Computed values

1. ordered Sn$_{0.25}$Ge$_{0.375}$Si$_{0.375}$ [P3m1, no. 156]: hybrid DFT (HSE06) (remark: doubtful: the step to a band edge, which was taken from another method's bands, may not hold here) theoretical electronic gap between occupied and empty levels 0.000 eV
2. YGe$_2$SbTe$_5$ [P3m1, no. 156], Te$_{\mathrm{Sb}}^{×}$, 36-atom host supercell: DFT (LDA) (remark: doubtful: the moment doesn't fit the electron count, so bands are partly filled on this k-mesh) theoretical electronic gap between occupied and empty levels 0.000 eV
3. ordered WS$_{1.5}$Se$_{0.5}$ [P3m1, no. 156], V$_{\mathrm{W}}^{×}$ (next to 6 S), 24-atom host supercell: r²SCAN+rVV10 theoretical electronic gap between occupied and empty levels 0.000 eV
4. hexagonal GST-147, Ti$_{\mathrm{Sb}}$ (site 1 of 2), doped with 25% titanium: DFT-PBE theoretical electronic gap between occupied and empty levels 0.000 eV
5. 3R graphite (carbon): hybrid DFT (HSE06) theoretical electronic gap between occupied and empty levels 0.058 eV
6. ordered Si$_{0.5}$Sn$_{0.5}$ [P3m1, no. 156], Al$_{\mathrm{Si}}$ (site 2 of 3), doped with 16.7% aluminum: DFT (r2SCAN) theoretical electronic gap between occupied and empty levels 0.000 eV
7. cubic indium nitride, V$_{\mathrm{In}}^{×}$, 32-atom host supercell: SCAN theoretical electronic gap between occupied and empty levels 0.000 eV
8. cubic indium arsenide [F$\bar{4}$3m, no. 216], V$_{\mathrm{As}}^{×}$, 32-atom host supercell: DFT (r2SCAN) theoretical electronic gap between occupied and empty levels 0.000 eV
9. 4H-Ge [P63/mmc], Sb substituting for Ge (site 2 of 2), 1 in 32: DFT-PBEsol theoretical electronic gap between occupied and empty levels 0.000 eV
10. ordered Sn$_{1.5}$Ge$_{0.5}$SiN$_4$ [C2, no. 5], In$_{\mathrm{Si}}$, 1/4 substitution: B3LYP theoretical electronic gap between occupied and empty levels 0.000 eV
11. CdSnSb$_2$ [I$\bar{4}$2d, no. 122], (001) biaxial strain, ε$_∥$ = +0.75%: DFT (r2SCAN) theoretical electronic gap between occupied and empty levels 0.048 eV
12. GaAlAsSb [Pmm2]: DFT-PBEsol theoretical electronic gap between occupied and empty levels 0.108 eV